Calculated properties

We ran r2SCAN meta-GGA on VNi (P4/mmm) and found that its elastic modulus c11 is 415 GPa, its elastic modulus c12 is 94.1 GPa, its elastic modulus c13 is 159 GPa, its elastic modulus c33 is 374 GPa, its elastic modulus c44 is 143 GPa and its elastic modulus c66 is 23.6 GPa.